{"formula": "orthorhombic HgO", "case": "gold incorporated on the mercury sublattice (AuHg), 1 in 16", "xc": "rVV10", "calculated energy of the lowest unoccupied state relative to the highest occupied state [eV]": 0.119}
{"formula": "Hf3NbCN2", "sg": "I4mm", "case": "titanium incorporated on the hafnium sublattice (TiHf) (4-fold site), 1 in 15", "xc": "DFT (r2SCAN)", "unit-cell edge length a [Å]": 4.498, "c-axis length [Å]": 9.072, "mean dopant–neighbour distance over the 4 closest atoms [Å]": 2.204, "relative change in volume per atom [%]": -0.848}
{"formula": "GeSi3C3Sn", "sg": "Amm2", "xc": "DFT (r2SCAN)", "unit-cell edge length a [Å]": 3.342, "b-axis length [Å]": 6.879, "c-axis length [Å]": 9.753}
{"formula": "Zr3RhCu2Al3", "sg": "P-62m", "case": "gallium incorporated on the aluminum sublattice (GaAl), 16.7% Ga", "xc": "DFT (r2SCAN)", "density of electronic states g(E) within roughly 0.4 eV on either side of the Fermi level [states/eV per atom]": 0.682}
{"formula": "K2HgGeI6", "sg": "R3", "case": "cadmium incorporated on the mercury sublattice (CdHg), 1 in 4", "xc": "DD-RSH-CAM", "calculated maximum gap around the Fermi energy [eV]": 3.197, "calculated energy of the lowest unoccupied state relative to the highest occupied state [eV]": 3.197}
{"formula": "Pt4S2Se3Te3", "sg": "P1", "xc": "DFT (r2SCAN)", "density of electronic states g(E) within roughly 0.4 eV on either side of the Fermi level [states/eV per atom]": 0.284}
{"formula": "CsCa2O6I", "sg": "R3", "xc": "DFT (r2SCAN)", "m_e* [mₑ]": 0.70}
{"formula": "SrAuAg2 (11-20) surface", "sg": "R3m", "case": "4.7 Å film", "xc": "DFT-PBEsol", "density of electronic states g(E) within roughly 0.2 eV on either side of the Fermi level [states/eV per atom]": 0.376}
{"formula": "Ti4Cu2O", "sg": "Fd-3m", "case": "Mn substituting for Ti (16-fold site), 1 in 16", "xc": "DFT-PBEsol", "density of electronic states g(E) within roughly 0.4 eV on either side of the Fermi level [states/eV per atom]": 0.879, "spin polarization near the Fermi level [%]": -0.87, "net spin magnetisation per cell [μ_B]": 1.319, "largest local spin magnetic moment μ_spin [μ_B]": 2.933}
{"formula": "Pb3TiO5", "sg": "P2_1", "case": "antimony incorporated on the lead sublattice (SbPb) (site 2 of 3), 1 in 12", "xc": "DFT (r2SCAN)", "unit-cell edge length a [Å]": 5.420, "b-axis length [Å]": 10.60, "c-axis length [Å]": 5.601, "mean dopant–neighbour distance over the 4 closest atoms [Å]": 2.122, "relative change in volume per atom [%]": -1.124}
{"formula": "Rh3Pt7", "sg": "C2/m", "xc": "r²SCAN+SOC", "remark": "doubtful: it includes the strain energy of another functional's geometry", "ΔH_f [eV/atom]": 0.0}
{"formula": "Hf5ZnSb3", "sg": "P6_3/mcm", "xc": "DFT (r2SCAN)", "unit-cell edge length a [Å]": 8.564, "c-axis length [Å]": 5.740, "observed": "a = 8.514, c = 5.747 Å (Hf5Sn3Cu type)"}
{"formula": "Hg3AsS4Br", "sg": "P6_3mc", "case": "indium incorporated on the mercury sublattice (InHg), 1 in 12", "xc": "r²SCAN+D4", "remark": "doubtful", "net spin magnetisation per cell [μ_B]": 0.111, "largest local spin magnetic moment μ_spin [μ_B]": 0.029}
{"formula": "TiWO3", "sg": "C2/m", "xc": "DFT-PBEsol", "frequency of the lowest Γ-point optical mode (negative values denote imaginary frequencies) [cm^-1]": 132.1}
{"formula": "Li2Cu2TiS4 (0 0 1) surface", "sg": "I-42m", "case": "16.8 Å film", "xc": "r²SCAN+rVV10", "electron affinity (EA) [eV]": 2.0}
{"formula": "HfFeGe (0 0 1) surface", "sg": "I4/mmm", "case": "13.1 Å film", "xc": "DFT (r2SCAN)", "magnetic moment per atom [Bohr magnetons per atom]": 0.8}
{"formula": "Cd6HgTe7", "sg": "P1", "case": "neutral cadmium vacancy (VCd) (site 1 of 6), 28-atom cell", "xc": "TM", "calculated maximum gap around the Fermi energy [eV]": 0.815, "calculated energy of the lowest unoccupied state relative to the highest occupied state [eV]": 0.000}
{"formula": "AgSn4Sb5", "sg": "I4/mmm", "case": "neutral tin-on-silver antisite defect (SnAg), 50-atom cell, from the pure elements", "xc": "DFT-PBEsol", "energy of formation [eV]": -0.6}
{"formula": "Sr2Sn3O8", "sg": "C2/m", "case": "phosphorus incorporated on the oxygen sublattice (PO) (site 2 of 3), 1 in 16", "xc": "DFT (r2SCAN)", "calculated maximum gap around the Fermi energy [eV]": 0.910, "calculated energy of the lowest unoccupied state relative to the highest occupied state [eV]": 0.910}
{"formula": "Mg4RhAu2Ag", "sg": "R-3m", "xc": "DFT (LDA)", "remark": "doubtful: it includes the strain energy of another functional's geometry", "ΔH_f [eV/atom]": -0.5}
{"formula": "ScGeTe3", "sg": "P2_1/m", "case": "ultrathin sheet, 1 layer", "xc": "hybrid DFT (HSE06)", "density of electronic states g(E) within roughly 0.2 eV on either side of the Fermi level [states/eV per atom]": 0.288}
{"formula": "LiSr2Fe2N3", "sg": "C2/c", "case": "neutral Sr vacancy, 32-atom cell", "xc": "hybrid DFT (HSE06)", "net spin magnetisation per cell [μ_B]": 1.008, "largest local spin magnetic moment μ_spin [μ_B]": 2.816}
{"formula": "GaBP2", "sg": "P-4m2", "case": "neutral hydrogen interstitial (H_i), 32-atom cell", "xc": "DFT (r2SCAN)", "net spin magnetisation per cell [μ_B]": 1, "largest local spin magnetic moment μ_spin [μ_B]": 0.292}
{"formula": "Ni2As (1 1 1) surface", "sg": "Fm-3m", "case": "6.2 Å film", "xc": "SOGGA", "density of electronic states g(E) within roughly 0.2 eV on either side of the Fermi level [states/eV per atom]": 0.701}